- Zr5Ni2 [C2/c]: SevenNet-0 (machine-learned potential) (remark: without LO-TO splitting) highest phonon wavenumber at q = 0 (without LO–TO splitting) 221 1/cm
- Hf3Fe2Cu [P4/mmm]: DFT-PBEsol (remark: without LO-TO splitting) highest phonon wavenumber at q = 0 (without LO–TO splitting) 237 1/cm
- PtPd3Ag2 [P2_1/m]: PET-OMat-S (machine-learned potential) (remark: without LO-TO splitting) highest phonon wavenumber at q = 0 (without LO–TO splitting) 193 1/cm
- SrMg2P2O8 [P-3]: SevenNet-0 (machine-learned potential) (remark: without LO-TO splitting) highest phonon wavenumber at q = 0 (without LO–TO splitting) 1144 1/cm
- CdHg4Se3Te2 [Imm2]: PET-OMat-S (machine-learned potential) (remark: without LO-TO splitting) highest phonon wavenumber at q = 0 (without LO–TO splitting) 156 1/cm
- KNaPH [P3m1]: MACE-MPA-0 (machine-learned potential) (remark: without LO-TO splitting) highest phonon wavenumber at q = 0 (without LO–TO splitting) 1983 1/cm
- SrAgCu [I-4m2]: PET-MAD-S 1.6 (machine-learned potential) (remark: without LO-TO splitting) highest phonon wavenumber at q = 0 (without LO–TO splitting) 205 1/cm
- RhPdNiAl [F-43m]: SevenNet-l3i5 (machine-learned potential) (remark: without LO-TO splitting) highest phonon wavenumber at q = 0 (without LO–TO splitting) 277 1/cm
- V7W2Mo2 [C2/m]: PET-OMAD-S (machine-learned potential) (remark: without LO-TO splitting) highest phonon wavenumber at q = 0 (without LO–TO splitting) 287 1/cm
- Ag3Cu [R-3m]: PET-OMat-S (machine-learned potential) (remark: without LO-TO splitting) highest phonon wavenumber at q = 0 (without LO–TO splitting) 190 1/cm
- Cd3Hg2SeTe4 [R3m]: Stillinger-Weber (force field) (remark: without LO-TO splitting) highest phonon wavenumber at q = 0 (without LO–TO splitting) 234 1/cm
- CdSn3Se4 [P4/mmm]: DFT-PBEsol (remark: without LO-TO splitting) highest phonon wavenumber at q = 0 (without LO–TO splitting) 147 1/cm
- Hf2ZnC [R-3m]: DFT-PBEsol (remark: without LO-TO splitting) highest phonon wavenumber at q = 0 (without LO–TO splitting) 591 1/cm
- In5Te2Se2S [R3m]: DFT-PBEsol (remark: without LO-TO splitting) highest phonon wavenumber at q = 0 (without LO–TO splitting) 150 1/cm
- Mn4CuAl5 [P4/mmm]: DFT-PBEsol (remark: without LO-TO splitting) highest phonon wavenumber at q = 0 (without LO–TO splitting) 351 1/cm
- CoTeBr [Pmmn]: rVV10 (remark: without LO-TO splitting) highest phonon wavenumber at q = 0 (without LO–TO splitting) 253 1/cm
- BaSrMgIn [F-43m]: MACE-MPA-0 (machine-learned potential) (remark: without LO-TO splitting) highest phonon wavenumber at q = 0 (without LO–TO splitting) 143 1/cm
- WRuCu2Al6 [Amm2]: PET-OMAD-S (machine-learned potential) (remark: without LO-TO splitting) highest phonon wavenumber at q = 0 (without LO–TO splitting) 382 1/cm
- FrPbBi [Imm2]: PET-MAD-S 1.6 (machine-learned potential) (remark: doubtful: it relaxed to a cell whose proportions differ from the given one's by over 8%; without LO-TO splitting) highest phonon wavenumber at q = 0 (without LO–TO splitting) 108 1/cm
- Pt6Ga8Ge [R-3]: PET-OMAD-S (machine-learned potential) (remark: without LO-TO splitting) highest phonon wavenumber at q = 0 (without LO–TO splitting) 226 1/cm
- Ti3Ru2Pt [P4/mmm]: PET-OMat-S (machine-learned potential) (remark: without LO-TO splitting) highest phonon wavenumber at q = 0 (without LO–TO splitting) 291 1/cm
- ZrNi3Zn2 [P-3m1]: DFT-PBEsol (remark: without LO-TO splitting) highest phonon wavenumber at q = 0 (without LO–TO splitting) 259 1/cm
- Co3Pt4Ni [I4/mmm]: DFT-PBEsol (remark: without LO-TO splitting) highest phonon wavenumber at q = 0 (without LO–TO splitting) 266 1/cm
- BeAg2SnTe4 [I-42m]: DFT-PBEsol (remark: without LO-TO splitting) highest phonon wavenumber at q = 0 (without LO–TO splitting) 463 1/cm